Computed values

| formula | case | theory | remark | isotropic hyperfine parameter a for In-115 [MHz] | A_min(¹¹⁵In) (hyperfine principal value of smallest magnitude) [MHz] | principal hyperfine parameter Aii of ¹¹⁵In (second largest in magnitude) [MHz] | ¹¹⁵In HFCC (largest-magnitude principal component) [MHz] |
|---|---|---|---|---|---|---|---|
| InGaZnO₄ (amorphous, quench rate = 3 K/ps) | In atom (neighbours O at 2.08, 2.10, 2.14, 2.22, 2.37 and 2.48 Å; nearest metal Zn at 3.13 Å; 4.07 Å from the defect) at an O vacancy (charge +1; the missing O was bonded to 2 In, 1 Ga and 1 Zn; nearest metals Ga at 1.6 Å, Zn at 2.0 Å, In at 2.1 Å, In at 2.5 Å and Zn at 3.3 Å) | HSE06 on r2SCAN geometries | not checked against measurements; a learned potential made the glass; this method's Ga and In couplings were 30 to 70% too small in two measured radicals; the isotropic part lacks core polarization; this form is never the stable one in HSE06 | -44.2 | -43.7 | -44.0 | -44.9 |